DFT results

r²SCAN run on trigonal Hf2 N3 Y1 in P-3m1, trigonal, -1% [0001] uniaxial strain finished: density of states within about 0.2 eV of the Fermi level = 0.239 states/eV per atom, energy relative to the unstrained cell = 1.490 meV/atom, uniaxial stress, positive in tension = -3.854 GPa
WC run on cubic Hf6 Ni1 Pt1 in Pm-3, cubic finished: density of states within about 0.2 eV of the Fermi level = 1.165 states/eV per atom
r²SCAN run on Hf3VSi4 in Pmmm finished: density of states within about 0.2 eV of the Fermi level = 0.495 states/eV per atom
HSEsol run on hexagonal Al1 N2 Ti4 Zn1 in P-6m2, hexagonal finished: density of states within about 0.2 eV of the Fermi level = 0.280 states/eV per atom